DFT results

Formula  Case  Functional  Remark  Continuum solvation correction ΔΔG_solv to the free-energy barrier at 25 °C [kJ/mol]  Zero-point component ΔE_ZPE of the Gibbs activation energy at 25 °C [kJ/mol]
hydrolytic cleavage of the silicon–oxygen bond of the SiO2 model compound Si(OSiH3)2F-OSiH3 facilitated by aqueous H3PO4  3 further explicit waters, etchant at 1 mol/L, associative path  ωB97M-V/SMD//B3LYP-D4  this method missed its lab check  23.6  -0.8